Simulation summary

PBEsol+DMFT run on Nb1 Re2 S3 Se3 [P3m1, trigonal] finished: calculated band gap = 0.00 eV
LAK run on K2SiAsP [Ima2] finished: calculated band gap = 1.55 eV
DD-PBE0 run on Al1 Na1 Se2 [I-42d, tetragonal], +0.8% uniaxial strain parallel to [110] finished: calculated band gap = 4.23 eV
HSE06 run on Be3 Hg3 Se1 Te5 [P3m1, trigonal], +2% uniaxial strain parallel to [0001] finished: calculated band gap = 0.22 eV
r2SCAN run on Nb1 Ru3 Ta1 [Cmmm, orthorhombic] finished: calculated band gap = 0.00 eV
r2SCAN run on Cu2 Ge1 Hg1 Se1 Te3 [Cm, monoclinic], +2.4% (001) biaxial strain, out-of-plane dimension fixed finished: calculated band gap = 0.00 eV
HSE06+D3 run on As1 Cl5 [P63/mmc, hexagonal], at the lattice parameters of SbCl5 finished: calculated band gap = 2.89 eV
HSE06 run on Au5 Zn3 [P4/mmm, tetragonal], biaxially strained by +1.5% in the (001) plane finished: calculated band gap = 0.00 eV
MS1 run on ordered In3P0.5Sb1.5Bi [Cm, monoclinic], +2% uniaxial strain parallel to [001] finished: calculated band gap = 0.00 eV
HSE06+D3(BJ) run on C11H15CuCl2N2O2 [P1, triclinic], pressure: 1 GPa finished: calculated band gap = 1.50 eV
HSE06 run on Al1 Nb6 Sb1 [Pm-3, cubic] finished: calculated band gap = 0.00 eV
revPBE0+SOC run on C8 O4 Se2 [Pca21, orthorhombic] finished: calculated band gap = 3.03 eV
PBEsol+U run on ordered PbHf0.5Ti0.5O3 [I4/mmm, tetragonal] finished: calculated band gap = 2.44 eV
TASK run on C4H5IN2O [P-1, triclinic], pressure: 4 GPa finished: calculated band gap = 4.06 eV
r2SCAN run on CsInMo2O8 [P-3m1] finished: calculated band gap = 4.63 eV
HSE12s run on ZrTi2MoZn2 [Cmmm] finished: calculated band gap = 0.00 eV
LDA run on O1 Sb1 Te1 [I4/mmm, tetragonal] finished: calculated band gap = 0.00 eV
DD-r2SCANH run on C14H6Mn2O6 [P-1, triclinic], pressure: 3 GPa finished: calculated band gap = 5.28 eV
HSE06 run on H8P2ClF [F-43m] finished: calculated band gap = 6.25 eV
HSE06 run on Hg1 K2 Se4 Si1 [I-42m, tetragonal] finished: calculated band gap = 2.77 eV
r2SCANh run on As1 Ir1 Te1 [Pca21, orthorhombic] finished: calculated band gap = 1.55 eV
HSE03 run on Br2 Cu1 Fe1 I2 [P1, triclinic], biaxially strained by +1% in the (001) plane finished: calculated band gap = 1.80 eV
LDA run on Hg1 Te3 Zn2 [Cc, monoclinic] finished: calculated band gap = 0.23 eV
HSE06 run on Al1 Bi2 Sb1 Te6 [Pm, monoclinic] finished: calculated band gap = 0.44 eV
HSE06 run on TaPd2Al [P63/mmc] finished: calculated band gap = 0.00 eV
HSE06 run on Bi6 O12 W1 [R-3, rhombohedral] finished: calculated band gap = 3.49 eV
OFR2 run on Ca1 Cu1 O2 [P21/m, monoclinic], pressure: 2 GPa finished: calculated band gap = 0.00 eV [lab value: Ca1 Cu1 O2 (P4/mmm) at ambient pressure: band gap 1.5 eV]
PBEsol run on Cs2 F4 In1 K1 [Cm, monoclinic] finished: calculated band gap = 3.04 eV
evGW0@r2SCAN run on Nb1 O7 Y3 [Cmcm, orthorhombic], biaxially strained by +2.4% in the (001) plane finished: calculated band gap = 5.03 eV
r2SCAN+D3(BJ) run on C4H5N3O2 [P1], +1.5% uniaxial strain along [100] finished: calculated band gap = 2.40 eV
r2SCAN+D3(BJ) run on Cu3AsSe4 [P-43m] finished: calculated band gap = 0.00 eV [lab value: Cu3AsSe4 (I-42m): band gap 0.88 eV (298 K)]
HSE06 run on Al2 Co1 Ir1 [P4/mmm, tetragonal], biaxially strained by +3% in the (001) plane finished: calculated band gap = 0.00 eV